[CCSD(T)//ωB97X-D3(BJ)] gas-phase dissociative electron attachment e⁻ + TiMeF3 → TiMeF2 + F⁻ (remark: not checked against measurements): thermochemical threshold energy at 0 K = 2.77 eV